Calculated properties

Compound; Space group; Case; Theory; Remark; Work function [eV]
Pt2AgTe3(0001) surface; P-3m1, no. 164; film thickness 15.5 Å; GGA-PBEsol; -; 4.64
SrCd2(110) surface; Imma, no. 74; film thickness 8.5 Å; SOGGA; -; 3.02
LaPtAuAl2(100) surface; P4/nmm, no. 129; film thickness 6.6 Å; GAM; -; 3.64
FeCoNi2; P-3m1; (11-20) surface, 7.4 Å film; GGA-PBEsol; -; 4.44
Ta3CSe3; -; neutral Se-on-C antisite in a sheet, 28-atom cell; r2SCAN+D3(BJ); -; 5.01
Au4Cu4Sn(001) surface; I4/m, no. 87; film thickness 6.5 Å; GGA-PBEsol; -; 4.77
CuAl2Se4(101) surface; I-42m, no. 121; film thickness 14.3 Å; LDA; -; 5.81
Zr4SnPN2; P-6m2; (11-20) surface, 5.0 Å film; r²SCAN; -; 3.39
SrCa4Au2(100) surface; P21/m, no. 11; film thickness 7.6 Å; HSE06; -; 3.01
Ta3NbC(110) surface; C2/m, no. 12; film thickness 6.3 Å; HSE06; -; 3.51
B2 YbIr(110) surface; -; film thickness 6.9 Å; GGA-PBEsol; -; 3.92
Ti2RuSi2; -; (100) surface slab, ca. 9 Å thick, in the ordered crystal's own setting, outermost Ti sites occupied by Hf; HSE06; -; 4.06
Nb4VIr5(101) surface; P4/mmm, no. 123; film thickness 11.2 Å; r²SCAN; -; 4.20
AgInSn2(110) surface; P4/mmm, no. 123; film thickness 4.7 Å; MS-B86bl; doubtful; 4.31
CaCu2In(001) surface; Pmma, no. 51; film thickness 7.2 Å; MGGAC; -; 3.89
Y2CoAg(110) surface; P4/mmm, no. 123; film thickness 4.7 Å; r²SCAN; doubtful; 2.91